Simulation summary

AuBaMg₂Pt in I4mm, No. 107, neutral Pt antisite on the Au site (Pt(Au)), 25-atom cell, from the pure elements by r2SCAN => formation enthalpy -0.40 eV
Bi₂S₃ in P1̄, No. 2, neutral vacant S site (Va(S)) (4-fold site), 30-atom cell by PBEsol => computed widest band gap in the vicinity of the Fermi level 0.571 eV, computed HOMO-LUMO gap 0.571 eV [experimental value: undoped Bi2S3 (orthorhombic, Pnma): band gap = 1.3 eV]
O₈SiSn₆ in I4̄m2, No. 119, Ru on the Sn site (Ru(Sn)), 1 in 12 by PBE0 => computed widest band gap in the vicinity of the Fermi level 2.156 eV, computed HOMO-LUMO gap 2.156 eV
MgZr3O in Pm-3m, neutral Zr-on-Mg antisite, 35-atom cell, from the pure elements by BEEF-vdW => formation enthalpy -0.47 eV